{"compound": "ordered MoS₀.₅Te₁.₅", "space_group": "Pmn2₁", "method": "DFT (LDA)", "computed minimum direct band gap [eV]": 0.890}
{"compound": "ordered Ta₀.₈Nb₀.₂Mo", "space_group": "P4/mmm", "system": "(110) facet, 6.8 Å thin film", "method": "r2SCAN+D3(BJ)-ATM+SOC", "work function [eV]": 4.71}
{"compound": "Zr₄MoC₄", "space_group": "I4/m", "method": "DFT-r2SCAN", "formation energy [eV atom⁻¹]": -0.83}
{"compound": "Si₂CN₄", "space_group": "Aea2", "system": "Ni_Si center, 25% Ni substitution", "method": "r2SCAN+rVV10", "computed widest DOS gap near the Fermi level EF [eV]": 3.204, "computed electronic gap between occupied and empty levels [eV]": 0.000}
{"compound": "Cs₂CaCl₂I₂", "space_group": "I4/mmm", "system": "Br_I center, substituted fraction x = 1/10", "method": "SevenNet-0 (machine-learned potential)", "energy of substitution [eV]": -0.52}
{"compound": "Ca₃Zn₉In₂Ga", "space_group": "Fmm2", "method": "optB88-vdW", "remark": "doubtful: it includes the strain energy of another functional's geometry", "formation energy [eV atom⁻¹]": -0.29}
{"compound": "Nb₃Ni₅Sb₅", "space_group": "C2", "system": "Mn_Nb center (site 1 of 2), substituted fraction x = 1/6", "method": "DFT-PBEsol", "remark": "doubtful: it relaxed to a cell whose proportions differ from the given one's by over 8%", "energy of substitution [eV]": 1.66}
{"compound": "MoTaS₄", "space_group": "P-6m2", "system": "As_S center (next to 3 Mo), substituted fraction x = 1/16", "method": "r2SCAN+rVV10", "length of lattice vector a [Å]": 3.271, "lattice parameter c [Å]": 12.24, "⟨d⟩ from the doped site to its 3 NNs [Å]": 2.539, "ΔV/V (per-atom volumes) [%]": 0.338}